{"formula": "decomposition of surface-bound N2H4 to surface-bound NH2NH and H on Ru(0001) with 9.8 coadsorbed CO per nm²", "case": "1.02 nm² cell", "xc": "RPBE//rev-vdW-DF2", "remark": "not checked against measurements", "energy of reaction with all species adsorbed separately [eV]": -0.33}
{"formula": "the reaction Al(Cp)* → Al* + (Cp)* on Al/Cu-terminated θ-CuAl2(101)", "xc": "r2SCAN+rVV10//rev-vdW-DF2", "remark": "this method puts whole depositions too far uphill", "energy of reaction with all species adsorbed separately [eV]": -0.03}
{"formula": "H-terminated Ge(001)-(2×1) except at the reaction site", "case": "reaction GeCl3* + H* → GeCl2* + HCl(g) (elimination from an adsorbed fragment; the group's Cl leaves with the other site's H) at neighbouring atoms of two dimers in one row (Ge-GeCl3 and Ge-H), 2.56 nm² cell", "xc": "r2SCAN+rVV10", "remark": "not checked against measurements", "reaction energy including product desorption, at the best site found [eV]": 1.43}
{"formula": "(101) face of α-cristobalite (SiO2) bearing 4.9 single silanols (≡Si–OH) per square nanometre", "case": "reaction O-H* + SiH2(NMe2)2 → O-SiH2(NMe2)* + HNMe2 (first ligand exchange), 1.63 nm² cell", "xc": "rev-vdW-DF2//r2SCAN+rVV10", "remark": "not checked against measurements; other bonds change too", "ΔE_rxn (separated reactants → separated products) [eV]": -0.81, "net energy change for adsorption plus surface reaction, starting from separated reactants and excluding product desorption [eV]": -1.54, "energy change on desorption of the product molecule (adsorbed → gas) [eV]": 0.74}